First-principles data

TiCuAu in P6/mmm; DFT (PBEsol); calculated band gap 0.00 eV